First-principles data

At the RPBE level, Mg_Si at the (011) twin boundary of MnP-type NiSi (solute concentration at the boundary of 1 atom/0.66 nm²) (remark: not checked against measurements) shows a minimum segregation energy over all sites, relative to a substitutional site in bulk NiSi (negative if bound) of 0.08 eV.